First-principles data

When a (100)-oriented surface of monoclinic C$_6$H$_6$Cl$_2$FeN$_2$S$_2$ (space group C2/c, #15) (top layer H, then C) is calculated with r²SCAN+rVV10, the mean in-plane tensile surface stress is 0.1 N/m.